Within r2SCAN, low-density amorphous InGaZnO₄ (5.24 g/cm³) with an O vacancy (simulation cell of 168 atoms, sample ID 8) (remark: a learned potential made the glass; not checked against measurements) is found to have a mean energy over all O sites, relative to the most stable form found (charge +2, each only locally relaxed) of 1.87 eV and a standard deviation of the energy over all O sites (charge +2, each only locally relaxed) of 0.75 eV.